Formula, Symmetry, Method, Result
tetragonal Al2 Ba1 Pt2, #139, r²SCAN, atomic volume 21.7 Å^3/atom
tetragonal Au1 Nb1 Ti1 Zr1, #99, GGA-PBEsol, elastic modulus C33 187.7 GPa; elastic modulus C44 63.07 GPa; ν_VRH 0.364; aggregate compressional wave velocity VP 4.536 km/s; polycrystalline shear wave velocity 2.096 km/s; θD from elastic constants 268.4 K